Calculated properties

Formula & Space group & System & Theory & Remark & Result \\
\hline
InGaBSb3(100) & #44 & 6.2 Å thick & HSE06 & - & DOS within ~0.2 eV of EF 0.160 states/eV per atom \\
Ga6PSb5 & #6 & - & r2SCAN+D3(BJ)-ATM & - & DOS within ~0.4 eV of EF 0.032 states/eV per atom \\
Pd2CuAl(100) & #139 & 12.0 Å thick & HSE06 & doubtful: it includes the strain energy of another functional's geometry & specific surface energy 1.56 J m-2 \\
ZrAuGa & #62 & - & PBEsol & - & min. optical phonon freq. at Γ (imag. as negative) 67.05 1/cm \\